Relaxed structures from a DFT study of the aqueous cleavage of the Ga-N bond of GaCl2(H2O)-NHGa(OH)2(H2O) (a cluster model of GaN) by H2O2 (keeping its O-O bond); 3 further explicit waters

They can include metastable forms and fragments. Learned potentials proposed many of the starting structures.

The reactants' complex (2 Cl, 2 Ga, 15 H, 1 N and 9 O atoms, singlet), relaxed in B3LYP-D4 in a continuum of water:
29
pbc="F F F"
O -2.133 1.78 0.182
Ga -0.691 0.768 0.7
O -0.174 0.799 2.468
O -1.101 -1.118 0.503
N 0.793 1.106 -0.531
Ga 1.487 -0.408 -1.558
O 2.937 1.595 1.432
Cl 3.615 -0.112 -2.08
Cl 0.256 -0.705 -3.371
O 2.445 -1.098 1.934
O 1.417 -1.273 2.929
O -2.901 -1.622 -1.284
O -3.186 0.919 -2.144
O 1.273 -1.827 -0.358
H -2.806 1.851 0.876
H 0.266 1.629 2.711
H -1.81 -1.334 -0.201
H 0.532 1.862 -1.174
H 1.575 1.466 0.048
H 2.821 0.643 1.658
H 3.834 1.656 1.07
H 2.027 -1.452 1.097
H 0.83 -0.469 2.788
H -3.067 -0.73 -1.694
H -2.524 -2.165 -1.993
H -4.1 1.231 -2.223
H -2.845 1.308 -1.294
H 1.496 -2.699 -0.718
H -0.264 -1.6 0.224

The products' complex (2 Cl, 2 Ga, 15 H, 1 N and 9 O atoms, singlet), relaxed in B3LYP-D4 in a continuum of water:
29
pbc="F F F"
O 2.566 -1.933 0.534
Ga 1.543 -0.474 0.977
O 2.005 0.393 2.51
O -0.3 -1.044 1.102
N 1.543 0.65 -0.646
Ga -1.325 2.661 1.25
O -1.963 0.913 1.348
Cl -2.995 4.108 1.232
Cl 0.1 3.117 2.897
O -0.273 2.759 -0.306
O -1.086 2.758 -1.51
O -2.234 0.326 -1.368
O 1.685 -2.645 -1.919
O -0.861 -2.123 -1.232
H 2.583 -2.615 1.222
H 1.456 1.182 2.657
H -0.96 -0.28 1.251
H -0.588 -1.517 0.259
H 1.249 0.109 -1.465
H 0.884 1.455 -0.54
H -2.655 0.782 2.015
H 2.474 1.027 -0.85
H -1.426 1.821 -1.56
H -2.313 0.431 -0.394
H -1.724 -0.504 -1.475
H 1.893 -3.566 -2.136
H 2.082 -2.485 -1.022
H 0.044 -2.38 -1.564
H -1.404 -2.924 -1.269

An intermediate (2 Cl, 2 Ga, 15 H, 1 N and 9 O atoms, singlet), relaxed in B3LYP-D4 in a continuum of water:
29
pbc="F F F"
O -1.715 1.679 1.253
Ga -0.408 0.388 1.192
O 0.427 -0.063 2.773
O -1.201 -1.228 0.503
N 0.981 0.924 -0.067
Ga 2.412 -0.355 -0.452
O -0.697 1.445 -2.43
Cl 4.313 0.756 -0.675
Cl 1.935 -1.555 -2.248
O 2.554 -1.641 0.916
O 2.839 -0.986 2.182
O -2.448 2.917 -1.004
O -1.599 -1.078 -2.055
O 0.384 -3.21 1.029
H -2.442 1.45 1.851
H -0.128 -0.597 3.361
H -1.372 -1.204 -0.501
H 0.517 1.17 -0.961
H 1.405 1.793 0.276
H -0.521 1.789 -3.318
H -1.349 2.067 -2.01
H 1.23 -2.686 1.06
H 1.93 -0.686 2.484
H -2.209 2.495 -0.134
H -2.22 3.853 -0.904
H -1.285 -0.162 -2.276
H -0.954 -1.668 -2.476
H 0.256 -3.557 1.925
H -0.635 -2.049 0.704

The products' complex (2 Cl, 2 Ga, 15 H, 1 N and 9 O atoms, singlet), relaxed in B3LYP-D4 in a continuum of water:
29
pbc="F F F"
O 2.528 -1.084 1.208
Ga 1.083 0.045 1.295
O 0.936 0.971 2.86
O -0.532 -0.998 1.056
N 1.094 1.169 -0.324
Ga -2.546 2.068 1.051
O -2.597 0.336 1.712
Cl -4.595 2.873 0.812
Cl -1.325 3.424 2.333
O -1.623 2.046 -0.582
O -2.372 1.209 -1.51
O 1.434 -0.805 -2.487
O 2.906 -2.517 -1.023
O -1.027 -1.181 -1.516
H 2.694 -1.55 2.041
H 0.271 1.677 2.795
H -1.366 -0.492 1.386
H -0.719 -1.193 0.087
H 1.335 0.614 -1.162
H 0.142 1.563 -0.474
H -2.876 0.285 2.639
H 1.757 1.947 -0.254
H -1.868 0.355 -1.5
H 2.015 -1.484 -2.048
H 1.662 -0.812 -3.428
H 2.767 -2.048 -0.154
H 2.466 -3.375 -0.922
H -0.153 -1.106 -1.989
H -1.491 -1.938 -1.903

The reactants' complex (2 Cl, 2 Ga, 15 H, 1 N and 9 O atoms, singlet), relaxed in B3LYP-D4 in a continuum of water:
29
pbc="F F F"
O -1.752 2.285 -1.519
Ga -1.097 0.978 -0.383
O -2.116 -0.088 0.751
O -1.079 2.503 1.1
N 0.881 0.796 -0.281
Ga 1.747 -0.729 0.573
O -1.283 -0.501 -1.828
Cl 1.108 -0.942 2.698
Cl 3.945 -0.394 0.538
O -1.246 -2.87 -0.504
O -1.745 -2.68 0.836
O 0.898 2.319 2.87
O 1.009 -1.282 -2.989
O 1.319 -2.238 -0.422
H -1.966 1.905 -2.383
H -2.244 0.33 1.615
H -0.356 2.465 1.791
H 1.234 0.814 -1.245
H 1.25 1.647 0.156
H -0.463 -0.653 -2.374
H -1.434 -1.38 -1.394
H -0.256 -2.717 -0.41
H -1.9 -1.682 0.865
H 1.031 1.36 2.996
H 0.691 2.661 3.754
H 1.688 -0.61 -3.155
H 1.263 -1.698 -2.129
H 1.905 -2.988 -0.232
H -1.03 3.389 0.705

A reactant or product on its own (2 Cl, 1 Ga, 3 H and 3 O atoms, singlet), relaxed in B3LYP-D4 in a continuum of water:
9
pbc="F F F"
O 2.154 -0.005 0.215
O 1.292 -0.503 -0.847
Ga -0.435 -0.603 -0.173
O -0.824 1.304 0.22
Cl -0.675 -1.556 1.776
Cl -1.787 -1.282 -1.749
H 2.627 -0.811 0.491
H -1.708 1.521 0.57
H -0.644 1.934 -0.504
